At the transition-state theory on optB88-vdW//r²SCAN+rVV10 (no better than guessing on published processes) level, the initial uptake of bis(ethylcyclopentadienyl)ruthenium after the inhibitor acetic acid (100 Pa; a full layer wherever it stays) on bare W(110) against SiOCH (modelled by methylated amorphous SiO2 with 2.8 Si-CH3 and 1.4 OH per nm²) (gas-phase precursor at a pressure of 10 Pa) (remark: r2SCAN+rVV10 missed its lab check on sticking probabilities; first steps on ideal surfaces, not a film's selectivity; one patch of a glass that a learned potential made; the slab may have a lower form; this approach missed its lab check on selectivity; uptake on W(110) is rough) shows a log10 of the uptake rate on W(110) over that on SiOCH (150 °C) of -15.7, a log10 of the uptake rate on W(110) over that on SiOCH (250 °C) of -13.8 and a log10 of the uptake rate on W(110) over that on SiOCH (350 °C) of -12.5.